Q: What does r2SCAN+rVV10 give for a surface N atom (bonded to 3 Ti, and to Al of the adsorbate; 0.1 Å above the adsorbate-free surface's top heavy atom) beside intact adsorbed AlCl3 on (111) surface of TiN with a full NH overlayer where the next nitrogen layer would lie (adsorbed at an areal density of 1.08/nm²) (remark: an idealized termination; a bond of the surface opens)?
A: The minimum N–Ti bond length is 2.03 Å, the maximum N–Ti bond length is 2.04 Å and the surface–adsorbate N–Al bond length is 1.86 Å.